First-principles data

r2SCAN+rVV10 gives the ligand transfer Cl* + Hacnac → acnac* + HCl (acnac = 4-iminopent-2-en-2-olate), which hands acnac to a top Cu atom (originally bonded to 3 Cl) on CuCl (110) (1.60 nm² cell) (remark: the product has a lower form; the whole slab distorted, so it may not be the real surface) a d(O–Cu) of the new bond in the product of 1.94 Å.